Relaxed structures from a DFT study of F on C's site next to Ge on Si's site in SiC (P63mc)

They can include metastable forms and reference structures, such as a clean host or a free molecule. Learned potentials proposed many of the starting structures, and made any amorphous part.

A periodic cell (C199FGeSi199, net moment 1 μB), relaxed in HSE06:
400
Lattice="15.3642 0 0 -7.6821 13.3058 0 0 0 20.1129" pbc="T T T"
Si 9.222 0.003 0
Si 4.605 2.658 -0.001
Si 7.676 2.664 -0.001
Si 10.745 2.667 -0.002
Si 13.823 2.665 0
Si -0.002 5.317 0
Si 3.068 5.318 0.001
Si 6.141 5.326 0
Si 9.213 5.327 -0.001
Si 12.289 5.319 0
Si -4.603 7.977 0
Si -1.534 7.98 0
Si 1.537 7.983 -0.001
Si 4.611 7.991 0.001
Si 7.682 7.991 0
Si 0.004 10.644 0
Si 3.076 10.649 -0.001
Si -1.527 13.304 0
Si 4.614 13.304 0.005
F -7.224 12.967 1.249
C 3.132 0.022 1.846
C 9.233 10.58 1.846
C 9.212 0.008 1.886
C 12.253 0.035 1.89
C 1.502 2.592 1.873
C 4.597 2.661 1.886
C 7.663 2.668 1.885
C 10.711 2.682 1.884
C 13.73 2.707 1.867
C -0.008 5.309 1.887
C 3.059 5.309 1.887
C 6.135 5.33 1.886
C 9.203 5.337 1.885
C 12.278 5.331 1.885
C -4.601 7.974 1.885
C -1.529 7.973 1.886
C 1.539 7.982 1.885
C 4.617 8.009 1.887
C 7.673 8.003 1.887
C -3.043 10.628 1.87
C 0.013 10.644 1.885
C 3.08 10.658 1.886
C 6.187 10.759 1.891
C -1.521 13.304 1.886
Si 3.059 1.764 2.51
Si 6.135 1.771 2.513
Si 9.194 1.782 2.515
Si 12.232 1.809 2.514
Si -1.558 4.445 2.519
Si 1.511 4.393 2.513
Si 4.602 4.433 2.513
Si 7.671 4.443 2.513
Si 10.737 4.452 2.514
Si -3.073 7.096 2.514
Si 0.004 7.087 2.514
Si 3.073 7.098 2.514
Si 6.145 7.106 2.513
Si 9.215 7.111 2.513
Si -1.52 9.749 2.507
Si -4.581 9.753 2.518
Si 1.546 9.758 2.514
Si 4.632 9.804 2.514
Si 7.685 9.786 2.513
Si -3.056 12.397 2.518
Si 0.004 12.419 2.515
Si 3.059 12.429 2.519
Ge -0.164 1.643 2.599
Si 6.104 12.561 2.616
Si -5.693 12.157 2.667
C 3.063 1.77 4.408
C 6.14 1.775 4.407
C 9.209 1.779 4.408
C 12.28 1.783 4.413
C -1.545 4.437 4.412
C 1.53 4.426 4.406
C 4.605 4.435 4.405
C 7.676 4.439 4.406
C 10.747 4.442 4.408
C -3.073 7.096 4.408
C 0.002 7.093 4.407
C 3.073 7.097 4.405
C 6.144 7.101 4.405
C 9.215 7.102 4.407
C -4.607 9.749 4.413
C -1.532 9.756 4.402
C 1.54 9.758 4.406
C 4.614 9.767 4.406
C 7.682 9.769 4.409
C -6.147 12.419 4.435
C -3.064 12.422 4.412
C 0.001 12.419 4.408
C 3.067 12.426 4.412
C -0.018 1.789 4.538
C 6.125 12.427 4.474
Si 6.15 0.003 5.033
Si 9.212 0.005 5.031
Si 4.603 2.661 5.027
Si 7.674 2.665 5.028
Si 10.743 2.67 5.033
Si -0.004 5.318 5.028
Si 3.068 5.32 5.023
Si 6.141 5.325 5.026
Si 9.211 5.328 5.028
Si 12.285 5.326 5.031
Si -1.535 7.983 5.026
Si 1.537 7.983 5.026
Si 4.608 7.988 5.023
Si 7.68 7.989 5.027
Si 10.755 7.979 5.033
Si -3.071 10.644 5.026
Si 0.001 10.644 5.026
Si 3.073 10.65 5.029
Si 6.143 10.645 5.046
Si 3.088 0.005 5.052
Si 12.271 0.015 5.056
Si 15.354 0.004 5.072
Si 1.536 2.664 5.054
Si 13.806 2.676 5.068
Si 9.223 10.63 5.054
C 3.075 0.002 6.93
C 6.147 0.003 6.919
C 9.216 0.004 6.917
C 12.283 0.008 6.934
C 1.541 2.664 6.936
C 4.607 2.663 6.915
C 7.678 2.664 6.915
C 10.747 2.666 6.92
C 13.812 2.668 6.944
C -0.002 5.321 6.915
C 3.07 5.323 6.912
C 6.142 5.325 6.912
C 9.214 5.325 6.915
C 12.286 5.323 6.918
C -1.537 7.983 6.913
C 1.536 7.984 6.913
C 4.607 7.986 6.911
C 7.68 7.986 6.915
C 10.753 7.981 6.92
C -3.072 10.644 6.914
C 0 10.645 6.913
C 3.073 10.647 6.915
C 6.145 10.643 6.928
C 9.218 10.641 6.931
C -7.679 13.298 6.948
Si 4.613 0.891 7.549
Si 7.681 0.89 7.546
Si 6.142 3.551 7.542
Si 9.212 3.552 7.545
Si -1.539 6.209 7.543
Si 1.534 6.21 7.542
Si 4.606 6.211 7.539
Si 7.678 6.211 7.542
Si 10.751 6.209 7.546
Si -3.073 8.869 7.542
Si -0.001 8.871 7.541
Si 3.071 8.872 7.541
Si 6.143 8.869 7.547
Si 9.218 8.865 7.549
Si -4.606 11.53 7.548
Si -1.535 11.533 7.542
Si 1.535 11.534 7.542
Si 4.607 11.534 7.549
Si 1.539 0.889 7.559
Si 10.747 0.894 7.553
Si 13.824 0.889 7.559
Si -0.003 3.55 7.552
Si 3.074 3.551 7.551
Si 12.28 3.554 7.558
Si 7.681 11.526 7.561
C 1.538 0.888 9.446
C 4.611 0.889 9.439
C 7.683 0.889 9.437
C 10.751 0.891 9.442
C 13.826 0.888 9.446
C -0.001 3.549 9.441
C 6.145 3.55 9.434
C 3.075 3.551 9.44
C 9.215 3.55 9.437
C 12.285 3.551 9.446
C -1.538 6.209 9.435
C 1.535 6.21 9.434
C 4.608 6.21 9.432
C 7.68 6.21 9.434
C 10.753 6.208 9.437
C -3.073 8.869 9.434
C 0 8.871 9.433
C 3.072 8.871 9.433
C 6.144 8.869 9.437
C 9.218 8.868 9.438
C -4.608 11.531 9.438
C -1.535 11.532 9.434
C 1.536 11.533 9.434
C 4.608 11.533 9.439
C 7.682 11.528 9.447
Si 0 -0.001 10.06
Si 3.076 0 10.057
Si 6.148 0.001 10.055
Si 9.217 0.001 10.058
Si 12.288 0.001 10.059
Si 1.537 2.664 10.059
Si 4.611 2.663 10.057
Si 7.68 2.663 10.057
Si 10.75 2.664 10.062
Si 13.825 2.663 10.06
Si -3.075 5.324 10.059
Si -0.001 5.324 10.056
Si 3.073 5.325 10.056
Si 6.144 5.323 10.054
Si 9.216 5.323 10.057
Si -4.609 7.981 10.055
Si -1.536 7.983 10.054
Si 1.536 7.984 10.054
Si 4.608 7.983 10.054
Si 7.681 7.982 10.056
Si -6.144 10.642 10.058
Si -3.07 10.643 10.053
Si 0 10.645 10.054
Si 3.071 10.645 10.055
Si 6.144 10.643 10.058
C 0.001 0 11.943
C 3.076 -0.001 11.941
C 6.149 0 11.94
C 9.219 0 11.943
C 12.29 0 11.943
C -1.538 2.662 11.944
C 1.537 2.663 11.942
C 4.611 2.662 11.942
C 7.682 2.662 11.942
C 10.753 2.662 11.946
C -3.073 5.323 11.944
C -0.001 5.324 11.941
C 3.074 5.324 11.94
C 6.145 5.323 11.941
C 9.218 5.322 11.942
C -4.608 7.981 11.94
C -1.535 7.983 11.94
C 1.537 7.983 11.941
C 4.608 7.982 11.939
C 7.682 7.981 11.94
C -6.143 10.642 11.941
C -3.069 10.643 11.937
C 0.001 10.644 11.94
C 3.071 10.645 11.94
C 6.144 10.643 11.942
Si 0 1.775 12.566
Si 3.075 1.775 12.565
Si 6.147 1.774 12.569
Si 9.217 1.774 12.572
Si 12.29 1.775 12.57
Si -1.536 4.436 12.57
Si 1.537 4.439 12.566
Si 4.609 4.436 12.569
Si 7.681 4.436 12.57
Si 10.754 4.436 12.572
Si -3.071 7.096 12.57
Si 0.001 7.097 12.57
Si 3.073 7.097 12.57
Si 6.145 7.096 12.569
Si 9.219 7.096 12.569
Si -4.604 9.754 12.563
Si -1.534 9.756 12.568
Si 1.537 9.757 12.569
Si 4.606 9.755 12.565
Si 7.683 9.755 12.564
Si -6.143 12.417 12.563
Si -3.068 12.416 12.564
Si 0.002 12.418 12.57
Si 3.072 12.418 12.57
Si 6.145 12.418 12.565
C 0.001 1.775 14.455
C 3.076 1.774 14.454
C 6.147 1.773 14.46
C 9.218 1.774 14.463
C 12.291 1.774 14.462
C -1.535 4.435 14.462
C 1.538 4.441 14.454
C 4.61 4.436 14.461
C 7.682 4.435 14.462
C 10.755 4.435 14.463
C -3.069 7.094 14.46
C 0.002 7.096 14.461
C 3.074 7.096 14.462
C 6.145 7.096 14.461
C 9.219 7.096 14.46
C -4.6 9.752 14.45
C -1.531 9.755 14.459
C 1.538 9.756 14.461
C 4.604 9.753 14.453
C 7.683 9.755 14.453
C -6.141 12.416 14.452
C -3.064 12.414 14.451
C 0.004 12.417 14.46
C 3.074 12.418 14.462
C 6.145 12.417 14.455
Si 0.002 -0.001 15.063
Si 9.22 0 15.083
Si 12.292 -0.001 15.077
Si -1.536 2.661 15.078
Si 1.539 2.669 15.064
Si 4.611 2.662 15.079
Si 7.682 2.661 15.083
Si 10.753 2.661 15.082
Si -3.072 5.322 15.082
Si 0.002 5.323 15.082
Si 3.074 5.323 15.082
Si 6.145 5.323 15.084
Si 9.218 5.323 15.083
Si -4.605 7.98 15.078
Si -1.534 7.982 15.082
Si 1.538 7.983 15.084
Si 4.609 7.982 15.083
Si 7.682 7.982 15.079
Si -6.135 10.636 15.059
Si -3.067 10.641 15.077
Si 0.003 10.643 15.082
Si 3.073 10.643 15.081
Si 6.139 10.638 15.062
Si -4.598 13.301 15.062
Si -1.531 13.304 15.078
C 1.54 2.673 16.942
C -6.129 10.629 16.936
C 6.134 10.635 16.938
C -4.589 13.299 16.939
C 9.223 0 16.969
C 12.293 0 16.966
C -1.536 2.66 16.966
C 4.61 2.662 16.965
C 7.681 2.662 16.969
C 10.753 2.661 16.967
C -3.071 5.32 16.967
C 0.001 5.32 16.968
C 3.074 5.323 16.969
C 6.144 5.323 16.97
C 9.217 5.323 16.968
C -4.603 7.977 16.961
C -1.533 7.981 16.968
C 1.538 7.982 16.97
C 4.609 7.983 16.97
C 7.681 7.983 16.966
C -3.066 10.641 16.963
C 0.004 10.643 16.968
C 3.075 10.644 16.968
C -7.673 13.3 16.951
C -1.528 13.304 16.962
Si 1.571 0.901 17.528
Si 7.686 11.491 17.52
Si 4.622 0.887 17.587
Si 7.686 0.888 17.597
Si 10.756 0.889 17.598
Si 13.827 0.887 17.575
Si 0.002 3.547 17.593
Si 3.074 3.549 17.595
Si 6.145 3.549 17.599
Si 9.216 3.55 17.598
Si 12.288 3.548 17.595
Si -1.535 6.207 17.598
Si 1.537 6.208 17.6
Si 4.608 6.21 17.601
Si 7.681 6.21 17.599
Si 10.756 6.206 17.597
Si -3.069 8.866 17.595
Si 0.002 8.869 17.599
Si 3.073 8.871 17.599
Si 6.145 8.871 17.596
Si 9.225 8.859 17.586
Si -4.602 11.527 17.58
Si -1.531 11.531 17.595
Si 1.539 11.532 17.598
Si 4.611 11.531 17.591
C 1.582 0.9 19.393
C 7.692 11.476 19.377
C 4.625 0.887 19.477
C 7.688 0.89 19.488
C 10.764 0.891 19.491
C 13.856 0.871 19.497
C -0.003 3.541 19.486
C 3.066 3.543 19.49
C 12.287 3.543 19.482
C 6.14 3.551 19.49
C 9.211 3.552 19.488
C -1.537 6.204 19.49
C 1.534 6.207 19.491
C 4.605 6.213 19.494
C 7.677 6.215 19.491
C 10.755 6.204 19.487
C -3.07 8.864 19.485
C 0.002 8.869 19.49
C 3.073 8.874 19.491
C 6.146 8.884 19.496
C 9.227 8.856 19.476
C -4.602 11.527 19.475
C -1.529 11.532 19.485
C 1.541 11.534 19.49
C 4.613 11.537 19.486
Si -7.61 13.256 19.786
Si 3.094 0 20.081
Si 1.528 2.644 20.103
Si -3.06 10.637 20.106
Si 9.228 10.625 20.079
Si 6.157 10.668 20.104

A periodic cell (C199FGeSi199, charge +3), relaxed in DD-r2SCAN (15.1% exact exchange):
400
Lattice="15.3472 0 0 -7.6736 13.2911 0 0 0 20.0951" pbc="T T T"
Si 7.673 7.975 -0.002
C 0 -0.001 1.882
C 6.139 0 1.883
C 9.208 0 1.883
C 1.536 2.658 1.882
C 4.606 2.66 1.881
C 7.673 2.659 1.883
C 10.74 2.66 1.881
C 13.811 2.658 1.882
C -3.072 5.318 1.881
C 0 5.319 1.881
C 3.071 5.318 1.881
C 6.139 5.317 1.883
C 9.208 5.317 1.883
C -4.605 7.976 1.883
C -1.537 7.977 1.88
C 1.537 7.977 1.88
C 4.604 7.976 1.883
C 7.673 7.975 1.883
C -6.139 10.633 1.883
C -3.07 10.633 1.883
C 0 10.634 1.883
C 3.07 10.633 1.883
C 6.139 10.633 1.883
C -4.604 13.29 1.881
C 4.603 13.29 1.881
Si 0 1.769 2.492
Si 3.077 1.769 2.493
Si 6.141 1.772 2.505
Si 9.206 1.772 2.505
Si 12.27 1.769 2.493
Si -1.539 4.434 2.492
Si 1.538 4.434 2.492
Si 4.607 4.432 2.504
Si 7.673 4.431 2.507
Si 10.74 4.432 2.504
Si -3.071 7.091 2.505
Si 0 7.099 2.493
Si 3.071 7.091 2.505
Si 6.139 7.09 2.507
Si 9.207 7.09 2.507
Si -4.605 9.747 2.507
Si -1.535 9.75 2.505
Si 1.535 9.75 2.505
Si 4.604 9.747 2.507
Si 7.673 9.747 2.507
Si -6.138 12.403 2.505
Si -3.068 12.404 2.505
Si 0 12.405 2.507
Si 3.067 12.404 2.505
Si 6.138 12.403 2.505
C 0 1.772 4.397
C 3.083 1.765 4.392
C 6.141 1.771 4.399
C 9.206 1.771 4.399
C 12.264 1.765 4.392
C -1.536 4.433 4.396
C 1.536 4.433 4.396
C 4.605 4.431 4.401
C 7.673 4.431 4.401
C 10.742 4.431 4.401
C -3.07 7.09 4.402
C 0 7.107 4.39
C 3.069 7.09 4.402
C 6.139 7.089 4.401
C 9.208 7.089 4.401
C -4.604 9.748 4.401
C 4.604 9.748 4.401
C 7.673 9.748 4.401
C -1.536 9.75 4.4
C 1.535 9.75 4.4
C -6.139 12.406 4.402
C -3.068 12.404 4.4
C 0 12.405 4.4
C 3.067 12.404 4.4
C 6.138 12.406 4.402
Si 6.141 -0.001 5.016
Si 9.206 -0.001 5.016
Si 1.556 2.648 4.954
Si 13.79 2.648 4.954
Si 4.616 2.66 5.011
Si 7.673 2.659 5.015
Si 10.731 2.66 5.011
Si 0 5.346 4.954
Si 3.077 5.322 5.011
Si 6.142 5.32 5.016
Si 9.205 5.32 5.016
Si 12.269 5.322 5.011
Si -1.541 7.985 5.013
Si 1.54 7.985 5.013
Si 4.607 7.977 5.017
Si 7.673 7.975 5.018
Si 10.739 7.977 5.017
Si -3.07 10.633 5.016
Si 0 10.635 5.016
Si 3.07 10.633 5.016
Si 6.139 10.63 5.017
Si 9.207 10.63 5.017
Si -4.599 13.282 5.012
Si 4.599 13.282 5.012
Si 7.673 13.284 5.01
C 0 0.003 6.912
C 6.141 -0.001 6.905
C 9.206 -0.001 6.905
C 1.599 2.624 6.891
C 13.747 2.624 6.891
C 4.615 2.656 6.905
C 7.673 2.657 6.904
C 10.732 2.656 6.905
C -3.071 5.317 6.911
C 3.07 5.317 6.911
C 6.139 5.317 6.906
C 9.207 5.317 6.906
C 0 5.395 6.883
C -4.605 7.976 6.906
C -1.538 7.985 6.905
C 1.538 7.985 6.905
C 4.605 7.976 6.906
C 7.673 7.976 6.906
C -6.139 10.634 6.907
C -3.069 10.634 6.905
C 0 10.634 6.905
C 3.068 10.634 6.905
C 6.139 10.634 6.907
C -4.598 13.285 6.906
C 4.597 13.285 6.906
Ge 0 3.551 7.2
Si 1.547 0.857 7.516
Si 4.614 0.881 7.528
Si 7.673 0.885 7.532
Si 10.733 0.881 7.528
Si 13.799 0.857 7.516
Si 6.149 3.548 7.527
Si 9.198 3.548 7.527
Si 3.106 3.551 7.517
Si 12.241 3.551 7.517
Si -1.558 6.23 7.522
Si 1.557 6.23 7.522
Si 4.614 6.209 7.533
Si 7.673 6.207 7.532
Si 10.733 6.209 7.533
Si -3.076 8.868 7.53
Si 0 8.87 7.531
Si 3.075 8.868 7.53
Si 6.141 8.86 7.533
Si 9.206 8.86 7.533
Si -4.602 11.51 7.528
Si -1.534 11.519 7.532
Si 1.533 11.519 7.532
Si 4.601 11.51 7.528
Si 7.673 11.509 7.533
C 1.525 0.891 9.418
C 4.608 0.885 9.425
C 7.673 0.887 9.425
C 10.738 0.885 9.425
C 13.822 0.891 9.418
C 3.077 3.552 9.419
C 6.145 3.55 9.422
C 9.201 3.55 9.422
C 12.27 3.552 9.419
C -1.537 6.197 9.421
C 1.536 6.197 9.421
C 4.603 6.203 9.425
C 7.673 6.205 9.424
C 10.743 6.203 9.425
C -3.074 8.861 9.423
C 0 8.861 9.425
C 3.073 8.861 9.423
C 6.14 8.862 9.425
C 9.207 8.862 9.425
C -4.607 11.515 9.422
C -1.535 11.517 9.425
C 1.534 11.517 9.425
C 4.606 11.515 9.422
C 7.673 11.524 9.426
F 0 3.762 9.554
Si 7.673 7.976 10.05
Si 4.654 2.646 10.058
Si 10.692 2.646 10.058
Si 7.673 2.654 10.052
Si 3.085 5.332 10.065
Si 6.144 5.323 10.052
Si 9.202 5.323 10.052
Si 12.262 5.332 10.065
Si 0 5.51 10.12
Si -1.542 8.003 10.054
Si 1.541 8.003 10.054
Si 4.609 7.979 10.051
Si 10.738 7.979 10.051
Si -3.065 10.632 10.051
Si 0 10.637 10.05
Si 3.064 10.632 10.051
Si 6.14 10.627 10.052
Si 9.207 10.627 10.052
Si -4.568 13.259 10.059
Si -1.525 13.284 10.051
Si 1.524 13.284 10.051
Si 4.567 13.259 10.059
Si 7.673 13.272 10.068
Si 1.825 2.501 10.17
Si 13.521 2.501 10.17
C 6.14 -0.001 11.932
C 9.207 -0.001 11.932
C -1.533 2.661 11.941
C 1.532 2.661 11.941
C 4.609 2.657 11.934
C 7.673 2.659 11.931
C 10.738 2.657 11.934
C 0 5.312 11.934
C 3.073 5.318 11.933
C 6.14 5.317 11.931
C 9.207 5.317 11.931
C 12.274 5.318 11.933
C -4.606 7.975 11.931
C -1.536 7.975 11.932
C 1.535 7.975 11.932
C 4.605 7.975 11.931
C 7.673 7.975 11.931
C -6.139 10.632 11.931
C -3.07 10.631 11.931
C 0 10.632 11.931
C 3.069 10.631 11.931
C 6.139 10.632 11.931
C -4.602 13.288 11.934
C 4.601 13.288 11.934
C 7.673 13.288 11.933
Si 0 1.747 12.575
Si 3.106 1.752 12.595
Si 6.149 1.767 12.571
Si 9.198 1.767 12.571
Si 12.24 1.752 12.595
Si -1.552 4.447 12.576
Si 1.552 4.447 12.576
Si 4.615 4.434 12.571
Si 7.673 4.431 12.567
Si 10.732 4.434 12.571
Si -3.076 7.097 12.57
Si 0 7.115 12.582
Si 3.075 7.097 12.57
Si 6.141 7.091 12.566
Si 9.206 7.091 12.566
Si -4.605 9.746 12.566
Si 4.604 9.746 12.566
Si 7.673 9.744 12.566
Si -1.535 9.752 12.568
Si 1.534 9.752 12.568
Si -6.135 12.393 12.572
Si -3.06 12.397 12.57
Si 0 12.402 12.567
Si 3.059 12.397 12.57
Si 6.134 12.393 12.572
C 0 1.773 14.446
C -1.535 4.43 14.447
C 1.534 4.43 14.447
C 3.07 1.772 14.46
C 6.139 1.772 14.453
C 9.207 1.772 14.453
C 12.277 1.772 14.46
C 4.604 4.43 14.451
C 7.673 4.43 14.451
C 10.742 4.43 14.451
C -3.07 7.089 14.451
C 0 7.088 14.454
C 3.07 7.089 14.451
C 6.139 7.089 14.451
C 9.208 7.089 14.451
C -4.604 9.747 14.451
C -1.535 9.746 14.451
C 1.534 9.746 14.451
C 4.604 9.747 14.451
C 7.673 9.747 14.451
C -6.139 12.405 14.451
C -3.069 12.404 14.452
C 0 12.404 14.452
C 3.069 12.404 14.452
C 6.138 12.405 14.451
Si -1.535 2.659 15.081
Si 1.534 2.659 15.081
Si 4.611 2.661 15.082
Si 7.673 2.66 15.079
Si 10.735 2.661 15.082
Si 0 5.318 15.08
Si 3.074 5.32 15.078
Si 6.141 5.319 15.077
Si 9.205 5.319 15.077
Si 12.273 5.32 15.078
Si -1.539 7.978 15.079
Si 1.538 7.978 15.079
Si 4.607 7.976 15.077
Si 7.673 7.975 15.076
Si 10.74 7.976 15.077
Si -3.07 10.631 15.078
Si 0 10.633 15.077
Si 3.07 10.631 15.078
Si 6.139 10.629 15.077
Si 9.208 10.629 15.077
Si -4.603 13.284 15.082
Si -1.533 13.29 15.079
Si 1.533 13.29 15.079
Si 4.602 13.284 15.082
Si 7.673 13.286 15.079
C 0 0.001 16.955
C 3.069 0 16.957
C 6.139 0 16.957
C 9.208 0 16.957
C 12.277 0 16.957
C -1.535 2.659 16.955
C 1.534 2.659 16.955
C 4.604 2.658 16.957
C 7.673 2.658 16.957
C 10.742 2.658 16.957
C -3.069 5.316 16.955
C 0 5.316 16.954
C 3.069 5.316 16.955
C 6.139 5.317 16.956
C 9.208 5.317 16.956
C -4.605 7.975 16.955
C -1.535 7.975 16.956
C 1.535 7.975 16.956
C 4.604 7.975 16.955
C 7.673 7.975 16.956
C -6.139 10.633 16.956
C -3.07 10.633 16.956
C 0 10.633 16.956
C 3.069 10.633 16.956
C 6.139 10.633 16.956
Si 1.535 0.885 17.585
Si 4.606 0.885 17.586
Si 7.673 0.886 17.586
Si 10.741 0.885 17.586
Si 13.812 0.885 17.585
Si 0 3.545 17.585
Si 3.071 3.545 17.585
Si 6.14 3.546 17.586
Si 9.206 3.546 17.586
Si 12.276 3.545 17.585
Si -1.536 6.204 17.585
Si 1.535 6.204 17.585
Si 4.606 6.204 17.585
Si 7.673 6.204 17.586
Si 10.741 6.204 17.585
Si -3.071 8.861 17.585
Si 0 8.862 17.585
Si 3.07 8.861 17.585
Si 6.139 8.861 17.586
Si 9.207 8.861 17.586
Si -4.604 11.517 17.586
Si -1.535 11.519 17.586
Si 1.534 11.519 17.586
Si 4.604 11.517 17.586
Si 7.673 11.517 17.585
C 1.534 0.886 19.473
C 4.604 0.886 19.474
C 7.673 0.887 19.474
C 10.743 0.886 19.474
C 13.812 0.886 19.473
C 0 3.545 19.473
C 3.069 3.545 19.473
C 6.139 3.545 19.473
C 9.207 3.545 19.473
C 12.277 3.545 19.473
C -1.535 6.203 19.472
C 1.535 6.203 19.472
C 4.604 6.203 19.473
C 7.673 6.203 19.474
C 10.742 6.203 19.473
C -3.071 8.861 19.473
C 0 8.861 19.473
C 3.07 8.861 19.473
C 6.139 8.861 19.474
C 9.208 8.861 19.474
C -4.605 11.519 19.473
C -1.535 11.519 19.474
C 1.535 11.519 19.474
C 4.604 11.519 19.473
C 7.673 11.519 19.473
Si 6.139 0 20.092
Si 9.207 0 20.092
Si 1.536 2.658 20.088
Si 4.606 2.659 20.09
Si 7.673 2.659 20.092
Si 10.741 2.659 20.09
Si 13.811 2.658 20.088
Si -3.071 5.318 20.089
Si 0 5.319 20.087
Si 3.071 5.318 20.089
Si 6.139 5.317 20.092
Si 9.207 5.317 20.092
Si -4.605 7.976 20.092
Si -1.536 7.977 20.089
Si 1.536 7.977 20.089
Si 4.605 7.976 20.092
Si -6.139 10.633 20.093
Si -3.07 10.633 20.092
Si 0 10.634 20.092
Si 3.069 10.633 20.092
Si 6.139 10.633 20.093
Si -7.674 13.29 20.089
Si -4.603 13.29 20.09
Si 4.603 13.29 20.09
